amorphous HfO2 with 6.7 OH per nm², tetrakis(dimethylamido)hafnium adsorbed on a full inhibitor layer of benzoic acid (bound by PhCOOH + OH* → C7H5O2* + H2O; 5.0 per nm²), 1.19 nm² cell by transition-state theory on rev-vdW-DF2//r²SCAN+rVV10 (remark: not checked against measurements; one patch of a glass that a learned potential made; with estimated vibrations) → log10(k$_{des}$/s⁻¹) for molecular desorption at 150 °C 12.6